Calculated properties

NbS in P3m1, Sn substituting for Nb, 1 in 18 by r2SCAN meta-GGA -> density of states within about 0.4 eV of the Fermi level 0.603 states/eV per atom
Cl6FeFr2Na in Fm-3m, (1 1 0) facet, film thickness 7.3 Å by HSE06 hybrid DFT -> mean distance to the nearest neighbour 2.666 Å, distance between the film's outermost nuclei 6.908 Å, shortest distance between two atoms 2.262 Å
K2HF in R-3m by r2SCAN meta-GGA -> formation energy -1.60 eV/atom
CdHg6S4SeTe2 in Cm by DFT (PBEsol) -> volume 28.1 Å³/atom